V2MgO5 (Cmcm) by r2SCAN+U+rVV10 → largest local moment 0.70 μ_B, magnetisation μ0M 0.00 T, energy change from FM to the most stable non-FM ordering -3 meV per magnetic atom
NbGe2 (I4/mmm) by r2SCAN meta-GGA → average vacancy-set energy 2.72 eV
AlMg3 (Pm-3m) by r2SCAN meta-GGA → formation energy from the elements 0.01 eV per atom
Au2Rh2Sc3 (I4/mmm) by r2SCAN meta-GGA → shear modulus μ 37 GPa, Young's modulus E 101 GPa
IrBiSb (P21/c), interstitial H by the study of a defect (r2SCAN, against HSE06's band edges) → defect formation energy E_f (EF at midgap, most favorable chemical potentials) 1.30 eV
IrSc2BaGe (P4/nmm) by r2SCAN meta-GGA → mean atomic volume 27.4 Å³/atom
HfMgN2 (R-3m) by r2SCAN meta-GGA → theoretical band gap 1.58 eV
Al2CaO4 (Pnma) by r2SCAN meta-GGA → shear modulus μ 72 GPa, Young's modulus E 184 GPa
MnWSb7B7F64 (Cmm2) by r2SCAN+rVV10 → formation energy from the elements -2.64 eV per atom
LaOs (P63/mmc), (10-10) surface by r2SCAN meta-GGA (remark: on (10−10), C next to La, H to La and Os) → dissociative adsorption barrier of gas-phase CH4 (r2SCAN) 0.73 eV, DFT-r2SCAN transition-state energy for bond cleavage in CH4 0.73 eV
TiZrScAgTe6 (P1) by r2SCAN meta-GGA → formation energy from the elements -0.89 eV per atom
coesite (SiO2) (C2/c) by r2SCAN meta-GGA → ρ 2.91 g/cc, signed distance to the hull of all other phases (positive above) 14 meV atom⁻¹, cohesive energy (E_coh) 6.43 eV per atom [measured: density = 2270 kg/m³ (α tridymite), cohesive energy = 1853.9 kJ/mol (coesite, 298 K, enthalpy of atomisation from thermochemical data)]